Simulation summary

RuCl2(CO)2 on I-precovered Ru(0001) (4.9 I/nm²), 1.02 nm² cell by optB88-vdW//rev-vdW-DF2 (remark: the same calculation in rev-vdW-DF2 missed its lab check on clean surfaces) → formation energy E_f with respect to solid ruthenium and gaseous CH4, H2O, HCl and H2 1.64 eV
O interstitial in low-density amorphous InGaZnO4 (5.24 g/cm³), at a site where it rests at charge 0 as a peroxide ion, with O bonded to Ga at 1.91 Å, Ga at 1.95 Å, and O bonded to In at 2.17 Å, Fermi level at the conduction band minimum, against ½O2 by HSE (remark: a learned potential made the glass; not checked against measurements, and a related check on crystals missed; one site in one model) → formation energy in charge state 0 1.18 eV, formation energy in charge state -2 -0.77 eV